Computed values

At the optB88-vdW//rev-vdW-DF2 level, an adlayer of CH on Rh(100) (1.16 nm² cell) shows an average formation energy per adsorbate at a coverage of 10.3 nm⁻², relative to gas-phase CH4 and H2 of 0.81 eV, an average formation energy per adsorbate at a coverage of 12.0 nm⁻², relative to gas-phase CH4 and H2 of 1.01 eV and an average formation energy per adsorbate at a coverage of 13.8 nm⁻², relative to gas-phase CH4 and H2 of 1.20 eV.

According to r2SCAN+rVV10//rev-vdW-DF2, θ-phase CuAl2(101) slab with Al/Cu-terminated face carrying an adlayer of I atoms (periodic surface cell of 1.41 square nanometres) (remark: not checked against measurements) has a ΔEf per adsorbate at 0.7 nm^-2 vs. I2(g), mean of -1.97 eV, a ΔEf per adsorbate at 2.1 nm^-2 vs. I2(g), mean of -2.02 eV, a ΔEf per adsorbate at 3.6 nm^-2 vs. I2(g), mean of -2.01 eV, a ΔEf per adsorbate at 4.3 nm^-2 vs. I2(g), mean of -2.01 eV, a ΔEf per adsorbate at 5.0 nm^-2 vs. I2(g), mean of -1.88 eV and a ΔEf per adsorbate at 6.4 nm^-2 vs. I2(g), mean of -1.76 eV.

At the rev-vdW-DF2 level, a layer of adsorbed C2H5 on Al-terminated D0₂₃-ZrAl3(110) (periodic surface cell of 1.47 square nanometres) (remark: not checked against measurements; the surface itself rearranges; may be far too high, as forms that rebuild the surface were set aside) shows an average formation energy per adsorbate at a coverage of 7.5 nm⁻², relative to gas-phase CH4 and H2 of 1.32 eV.

According to rev-vdW-DF2, an adlayer of MeCp on Si-terminated HfSi(210) (axes b < c < a) (periodic surface cell of 2.14 square nanometres) (remark: not checked against measurements; a forced packing, past saturation) has an average formation energy per adsorbate at a coverage of 4.2 nm⁻², relative to gas-phase CH4 and H2 of 5.95 eV.

At the RPBE//rev-vdW-DF2 level, atomic H adlayer on Al-terminated Ni2Al3(10-11) (periodic surface cell of 1.21 square nanometres) (remark: not checked against measurements) shows a ΔEf per adsorbate at 0.8 nm^-2 vs. H2(g), mean of -0.36 eV, a ΔEf per adsorbate at 4.1 nm^-2 vs. H2(g), mean of -0.24 eV, a ΔEf per adsorbate at 10.8 nm^-2 vs. H2(g), mean of -0.07 eV and a ΔEf per adsorbate at 12.4 nm^-2 vs. H2(g), mean of -0.06 eV.

At the r2SCAN+rVV10//rev-vdW-DF2 level, nitrogen adatom layer on the RuAl(110) surface exposing both aluminum and ruthenium (periodic surface cell of 1.01 square nanometres) (remark: not checked against measurements; the slab's lower magnetic state isn't used) shows a ΔEf per adsorbate at 1.0 nm^-2 vs. N2(g), mean of -1.06 eV, a ΔEf per adsorbate at 3.9 nm^-2 vs. N2(g), mean of -0.98 eV, a ΔEf per adsorbate at 5.9 nm^-2 vs. N2(g), mean of -0.74 eV and a ΔEf per adsorbate at 7.9 nm^-2 vs. N2(g), mean of -0.57 eV.

According to optB88-vdW//rev-vdW-DF2, C/Ir(100) adlayer system with atomic C (periodic surface cell of 1.19 square nanometres) (remark: the surface itself rearranges) has an average formation energy per adsorbate at a coverage of 10.1 nm⁻², relative to gas-phase CH4 and H2 of 1.56 eV and an average formation energy per adsorbate at a coverage of 15.1 nm⁻², relative to gas-phase CH4 and H2 of 1.94 eV.

According to rev-vdW-DF2, CH3O on Ti5Si3(0001) with mixed Si/Ti termination (periodic surface cell of 1.44 square nanometres) (remark: not checked against measurements; the program warned about an electronic state) has a coverage-dependent average formation energy per adsorbate, θ = 0.7 nm⁻², relative to CH4, H2O and H2 in the gas phase of -1.49 eV, a coverage-dependent average formation energy per adsorbate, θ = 2.8 nm⁻², relative to CH4, H2O and H2 in the gas phase of -1.14 eV, a coverage-dependent average formation energy per adsorbate, θ = 3.5 nm⁻², relative to CH4, H2O and H2 in the gas phase of -0.96 eV, a coverage-dependent average formation energy per adsorbate, θ = 4.2 nm⁻², relative to CH4, H2O and H2 in the gas phase of -0.84 eV and a coverage-dependent average formation energy per adsorbate, θ = 5.6 nm⁻², relative to CH4, H2O and H2 in the gas phase of -0.66 eV.

At the RPBE//rev-vdW-DF2 level, adsorbed phosphorus atoms on the Al/Cu-terminated η2-CuAl(001) surface, indexed with b < c < a (periodic surface cell of 1.23 square nanometres) (remark: not checked against measurements; the surface itself rearranges; may be far too high, as forms that rebuild the surface were set aside) shows an average formation energy per adsorbate at a coverage of 10.6 nm⁻², relative to gas-phase PH3 and H2 of -0.21 eV and an average formation energy per adsorbate at a coverage of 13.0 nm⁻², relative to gas-phase PH3 and H2 of -0.09 eV.